[r²SCAN on r²SCAN+rVV10 geometries] clean (111) surface of aluminum, surface Al atom (bonded to 8 Al, and to C of the adsorbate; 0.1 Å above the adsorbate-free surface's top heavy atom; one of 2 alike) beside reacted W(CO)6 (split into C6O5W (on Al) and O (on Al)), coverage 0.91 per nm² (remark: other products may be lower): Al Bader charge (ground state) = 0.93 e, Bader charge of Al with the core hole (hole charge included) = -0.34 e